clean monoclinic HfO2(-111) surface, Ge atom (in Cl3Ge; bonded to 3 Cl, and to O of the surface) of reacted GeCl4 (split into Cl3Ge (on Hf and O) and Cl (on Hf)), surface coverage 0.76 nm⁻²; r²SCAN+rVV10 (remark: other products may be lower); shortest Ge–Cl bond 2.10 Å; longest Ge–Cl bond length 2.18 Å; Ge(adsorbate)-O(surface) bond distance 1.72 Å; height h above the top non-H atom of the adsorbate-free slab 1.6 Å